α-alumina, Y$_{Al}$–C$_{Al}$ complex, in its lowest form at each charge
functional: DD-r2SCAN
remark: the supercell may bias an open shell's anisotropy; not checked against measurements
P$_{min}$ (q = 0), lowest principal value of the elastic dipole tensor P$_{ij}$ (P > 0 for expansion): 14.9 eV
intermediate eigenvalue of the elastic dipole tensor in charge state 0 (positive for lattice expansion): 22.6 eV
largest eigenvalue of the defect force-dipole tensor at charge 0 (positive when the defect expands the lattice): 31.1 eV

monoclinic gallium oxide, Sn$_{Ga}$–Li$_{Ga}$ complex, in its lowest form at each charge
functional: HSEsol
remark: the supercell may bias an open shell's anisotropy; not checked against measurements
minimum eigenvalue of the elastic dipole tensor P(q = +1), electron chemical potential at the VBM (positive for a defect that expands the host): 5.1 eV
median eigenvalue of P$_{ij}$ for q = +1 and E$_{F}$ = E$_{v}$ (positive = lattice expansion): 9.8 eV
elastic dipole tensor, max. principal value (q = +1, E$_{F}$ at VBM, > 0 for expansion): 13.6 eV

germanium-I, S$_{Ge}$–C$_{Ge}$ complex, in its lowest form at each charge
functional: r²SCAN
minimum eigenvalue of the elastic dipole tensor P(q = +1), electron chemical potential at the VBM (positive for a defect that expands the host): -13.2 eV
median eigenvalue of P$_{ij}$ for q = +1 and E$_{F}$ = E$_{v}$ (positive = lattice expansion): -13.2 eV
elastic dipole tensor, max. principal value (q = +1, E$_{F}$ at VBM, > 0 for expansion): 4.8 eV

carbon (Fd$\bar{3}$m), Ge$_{C}$–Al$_{C}$ complex, in its lowest form at each charge
functional: r²SCAN
remark: the pair may not be bound
P$_{min}$ (q = 0), lowest principal value of the elastic dipole tensor P$_{ij}$ (P > 0 for expansion): 32.7 eV
intermediate eigenvalue of the elastic dipole tensor in charge state 0 (positive for lattice expansion): 66.3 eV
largest eigenvalue of the defect force-dipole tensor at charge 0 (positive when the defect expands the lattice): 66.3 eV

monoclinic ZrO2 (P21/c), C on O's site next to Nb on Zr's site, in its lowest form at each charge
functional: DD-r2SCAN
remark: the supercell may bias an open shell's anisotropy; not checked against measurements
minimum eigenvalue of the elastic dipole tensor P(q = -2), electron chemical potential at the VBM (positive for a defect that expands the host): 2.6 eV
median eigenvalue of P$_{ij}$ for q = -2 and E$_{F}$ = E$_{v}$ (positive = lattice expansion): 4.6 eV
elastic dipole tensor, max. principal value (q = -2, E$_{F}$ at VBM, > 0 for expansion): 13.4 eV

diamond cubic silicon (Fd$\bar{3}$m), Au$_{Si}$–Al$_{Si}$ complex, in its lowest form at each charge
functional: DD-r2SCAN
minimum eigenvalue of the elastic dipole tensor P(q = -1), electron chemical potential at the VBM (positive for a defect that expands the host): -4.8 eV
median eigenvalue of P$_{ij}$ for q = -1 and E$_{F}$ = E$_{v}$ (positive = lattice expansion): 4.6 eV
elastic dipole tensor, max. principal value (q = -1, E$_{F}$ at VBM, > 0 for expansion): 12.9 eV

HfSiO4 (I41/amd), La on Hf's site next to Ti on Hf's site, in its lowest form at each charge
functional: HSEsol
remark: not checked against measurements
minimum eigenvalue of the elastic dipole tensor P(q = -1), electron chemical potential at the VBM (positive for a defect that expands the host): 15.5 eV
median eigenvalue of P$_{ij}$ for q = -1 and E$_{F}$ = E$_{v}$ (positive = lattice expansion): 15.7 eV
elastic dipole tensor, max. principal value (q = -1, E$_{F}$ at VBM, > 0 for expansion): 19.5 eV

cubic scandium oxide, Zr$_{Sc}$–Al$_{Sc}$ complex, in its lowest form at each charge
functional: r²SCAN
remark: not checked against measurements
minimum eigenvalue of the elastic dipole tensor P(q = -1), electron chemical potential at the VBM (positive for a defect that expands the host): -5.0 eV
median eigenvalue of P$_{ij}$ for q = -1 and E$_{F}$ = E$_{v}$ (positive = lattice expansion): -2.5 eV
elastic dipole tensor, max. principal value (q = -1, E$_{F}$ at VBM, > 0 for expansion): -0.7 eV

bixbyite indium oxide, Sn$_{In}$–Mg$_{In}$ complex, in its lowest form at each charge
functional: r²SCAN
remark: not checked against measurements
P$_{min}$ (q = 0), lowest principal value of the elastic dipole tensor P$_{ij}$ (P > 0 for expansion): -8.2 eV
intermediate eigenvalue of the elastic dipole tensor in charge state 0 (positive for lattice expansion): -7.4 eV
largest eigenvalue of the defect force-dipole tensor at charge 0 (positive when the defect expands the lattice): -5.7 eV

4H-silicon carbide, H$_{i}$–Sc$_{Si}$ complex, in its lowest form at each charge
functional: r²SCAN
remark: not checked against measurements
minimum eigenvalue of the elastic dipole tensor P(q = -2), electron chemical potential at the VBM (positive for a defect that expands the host): 16.1 eV
median eigenvalue of P$_{ij}$ for q = -2 and E$_{F}$ = E$_{v}$ (positive = lattice expansion): 16.9 eV
elastic dipole tensor, max. principal value (q = -2, E$_{F}$ at VBM, > 0 for expansion): 20.1 eV

wurtzite aluminum nitride (P6$_{3}$mc), N$_{i}$–Zr$_{Al}$ complex, in its lowest form at each charge
functional: r²SCAN
remark: not checked against measurements
P$_{min}$ (q = 0), lowest principal value of the elastic dipole tensor P$_{ij}$ (P > 0 for expansion): 12.2 eV
intermediate eigenvalue of the elastic dipole tensor in charge state 0 (positive for lattice expansion): 29.4 eV
largest eigenvalue of the defect force-dipole tensor at charge 0 (positive when the defect expands the lattice): 30.5 eV

monoclinic hafnium oxide, Sn$_{Hf}$–Sn$_{Hf}$ complex, in its lowest form at each charge
functional: r²SCAN
remark: not checked against measurements
P$_{min}$ (q = 0), lowest principal value of the elastic dipole tensor P$_{ij}$ (P > 0 for expansion): -2.1 eV
intermediate eigenvalue of the elastic dipole tensor in charge state 0 (positive for lattice expansion): -0.7 eV
largest eigenvalue of the defect force-dipole tensor at charge 0 (positive when the defect expands the lattice): 4.6 eV